Calculated properties

formula & system & functional & remark & +1/0 CTL referenced to the VBM of amorphous ZrO2 [eV] \\
\hline
O_i point defect near the interface of a-ZrO2 on a-Al2O3 & located 4.4 Å inside the amorphous ZrO2 layer from interface 2, coordinated by 2 O + 1 Zr at charge +2 and by 3 Zr at charge -2 & TASK & one site in one model; the glass itself may hold the carrier; the same calculation in HSE06 missed its lab check & 0.43 \\
O vacancy near the amorphous ZrO2/amorphous SiO2 interface & a-ZrO2 side of interface 1, d = 1.2 Å & HSE & one site in one model; a metastable level; this method missed its lab check & 3.74 \\